Computed values

Task: estimate the HSE result for the (010) surface of IrPTe (Pmn21) (9.8 Å film) (remark: doubtful).
Answer: electron work function 4.9 eV

Q: What does HSE12s give for the (100) surface plane of tetragonal Co2NiCu intermetallic (I-4m2, tetragonal) (slab thickness = 5.3 Å) (remark: doubtful: the run may have ended in a false, metastable or unconverged electronic or spin state)?
A: The electron work function is 4.1 eV.

Task: estimate the r²SCAN result for the (001) surface plane of monoclinic Nb2W2Mo3 intermetallic (C2/m, monoclinic) (slab thickness = 14.1 Å).
Answer: electron work function 3.8 eV

Task: estimate the mBEEF result for the (010) surface plane of orthorhombic NbCo intermetallic (Pnma, orthorhombic) (slab thickness = 7.9 Å).
Answer: electron work function 4.5 eV

Q: What does r²SCAN give for the (110) surface plane of orthorhombic Zr3RhN (zirconium rhodium nitride) (Cmcm, orthorhombic) (slab thickness = 12.5 Å)?
A: The electron work function is 3.3 eV.

Task: estimate the r²SCAN result for the (110) surface plane of tetragonal La3Zn2Al intermetallic (P4/mmm, tetragonal) (slab thickness = 7.8 Å).
Answer: electron work function 3.1 eV

Q: What does HSE12s give for the (10-11) surface plane of rhombohedral Ta2Mo5 intermetallic (R-3m, rhombohedral) (slab thickness = 3.8 Å)?
A: The electron work function is 4.1 eV.

Q: What does HSE03 give for tetragonal PSc5Se4(100) surface (I4/m, tetragonal) (slab thickness = 4.3 Å)?
A: The electron work function is 3.0 eV.

Task: estimate the vdW-DF3-opt1 result for the (101) surface plane of tetragonal Hf2NiZnN (hafnium nickel zinc nitride) (P4/nmm, tetragonal) (slab thickness = 13.0 Å).
Answer: electron work function 4.4 eV

Task: estimate the GGA-PBEsol result for the (110) surface of HfMoO4 (I41/amd) (7.0 Å film) (remark: doubtful).
Answer: electron work function 3.6 eV

Q: What does r²SCAN give for the (11-20) surface of BaLaAu2Sn2 (P-3m1) (4.8 Å film)?
A: The electron work function is 3.3 eV.

Task: estimate the rev-vdW-DF2 result for the (11-20) surface plane of trigonal PtCuAl intermetallic (P-3m1, trigonal) (slab thickness = 6.4 Å).
Answer: electron work function 5.0 eV

Task: estimate the r2SCAN+SOC result for the (100) surface plane of tetragonal RuRh2Pt intermetallic (I4/mmm, tetragonal) (slab thickness = 9.5 Å).
Answer: electron work function 5.2 eV

Q: What does GGA-PBEsol give for a slab model of the (010) surface of Au6Ag5Sn intermetallic (~9 Å thick ({11-20} of the parent hexagonal lattice))?
A: The electron work function is 4.6 eV.

Task: estimate the r2SCAN+SOC result for the (010) surface plane of monoclinic Zr2TiN2 (zirconium titanium nitride) (C2/m, monoclinic) (slab thickness = 9.2 Å).
Answer: electron work function 3.4 eV

Task: estimate the GGA-PBEsol result for the (110) surface of PtAg (P4/nmm) (7.9 Å film).
Answer: electron work function 5.0 eV